DFT results

W3Au (Pm-3n), +0.8% uniaxial strain along [111] by HSE06 hybrid DFT (remark: doubtful) -> density of states within about 0.2 eV of the Fermi level 0.627 states/eV per atom
LaNiAs2 (P4/nmm), -1% biaxial strain in the (001) plane by r2SCAN+SOC -> density of states within about 0.2 eV of the Fermi level 0.727 states/eV per atom
Cr1 Ir3 (Pm3̄m, cubic), +1.5% [110]/[001] shear strain by r2SCAN meta-GGA -> density of states within about 0.2 eV of the Fermi level 0.677 states/eV per atom, mean Fermi velocity 5.987 10⁵ m/s, spin polarisation near the Fermi level 40.33 %, largest spin moment on one atom 2.460 μB, energy relative to the unstrained cell 2.577 meV/atom, shear stress 3.951 GPa
La2 P1 (I4/mmm, tetragonal) by DFT (PBEsol) -> density of states within about 0.2 eV of the Fermi level 1.255 states/eV per atom
Ga2 Pu1 (P6/mmm, hexagonal), under biaxial strain of +2.25% in the (112̄0) plane, other dimensions fixed by WC -> density of states within about 0.2 eV of the Fermi level 1.939 states/eV per atom, mean Fermi velocity 1.461 10⁵ m/s, spin polarisation near the Fermi level 69.15 %, largest spin moment on one atom 5.016 μB
Al4 As1 B1 N4 (R3m, rhombohedral) by EV93 -> density of states within about 0.2 eV of the Fermi level 0.089 states/eV per atom
Ba2 Cu1 Pt1 (Amm2, orthorhombic) by DFT (PBEsol) -> density of states within about 0.2 eV of the Fermi level 0.655 states/eV per atom, mean Fermi velocity 4.230 10⁵ m/s, shear modulus (Hill average) 15.23 GPa, Young's modulus (Hill average) 39.48 GPa, energy relative to the R3m structure 30.13 meV/atom, Poisson's ratio (Hill average) 0.296
Ni1 Pd2 Si4 (R3̄m, rhombohedral) by HSE06 hybrid DFT -> density of states within about 0.2 eV of the Fermi level 0.267 states/eV per atom